Simulation summary

According to HSE06 (relaxed in HSE06), F interstitial in low-density amorphous InGaZnO4 (5.24 g/cm³) (EF = E_CBM, μ = ½E(F2)) (remark: a learned potential made the glass; not checked against measurements) has a std. dev. of formation energy over sites, q = -1 of 0.26 eV.

According to HSE06, a substitutional fluorine impurity (F_O) in amorphous In-Ga-Zn-O of composition In:Ga:Zn = 2:1:1 (Fermi energy set to the CBM, with respect to ½F2 and ½O2) (remark: a learned potential made the glass; not checked against measurements; the sites that gave a value needn't be typical; some sites trap no further electrons; some of its traps are shallow in r2SCAN, and may ionise in a larger cell) has a std. dev. of formation energy over sites, q = -1 of 0.94 eV.

At the HSE06 (relaxed in HSE06) level, a-Ga2O3 with interstitial Cl (EF = E_CBM, μ = ½E(Cl2)) (remark: a learned potential made the glass; not checked against measurements) shows a std. dev. of formation energy over sites, q = -1 of 0.31 eV.

According to HSE06, H_i defect in amorphous In-Ga-Zn oxide, cation ratio In:Ga:Zn = 3:2:1 (EF = E_CBM, μ = ½E(H2)) (remark: a learned potential made the glass; not checked against measurements; some of its traps are shallow in r2SCAN, and may ionise in a larger cell) has a std. dev. of formation energy over sites, q = -1 of 0.45 eV.

According to HISS, V_OH defect (one H inside an O vacancy) in a-In-Ga-Zn-O with In:Ga:Zn = 10:1:1 (Fermi energy set to the CBM, with respect to ½O2 and ½H2) (remark: a learned potential made the glass; not checked against measurements; some of its traps are shallow in r2SCAN, and may ionise in a larger cell) has a std. dev. of formation energy over sites, q = -1 of 0.84 eV.

According to HISS, N on O's site in amorphous In-Ga oxide (In:Ga = 1:1) (Fermi level at the conduction band minimum, against ½N2 and ½O2) (remark: a learned potential made the glass; not checked against measurements, and a related check on crystals missed) has a std. dev. of formation energy over sites, q = +1 of 0.67 eV and a std. dev. of formation energy over sites, q = -1 of 0.37 eV.

According to DD-PBE0, O-site vacancy in 1:2 In:Ga amorphous oxide (cation atomic ratio) (EF = E_CBM, μ = ½E(O2)) (remark: a learned potential made the glass; not checked against measurements) has a std. dev. of formation energy over sites, q = +2 of 0.83 eV.

According to r²SCAN, V_O in a-In-Ga-Zn-O (In:Ga:Zn = 2:1:3) (EF = E_CBM, μ = ½E(O2)) (remark: a learned potential made the glass; not checked against measurements; some of its traps are shallow in r2SCAN, and may ionise in a larger cell) has a std. dev. of formation energy over sites, q = 0 of 0.37 eV.